Calculated properties

Hf4GaSnN2 in P-6m2, Nb substituting for Hf (site 2 of 2), 1 in 16
functional: r2SCAN+SOC
remark: doubtful: it includes the strain energy of another functional's geometry
energy of substitution: 0.9 eV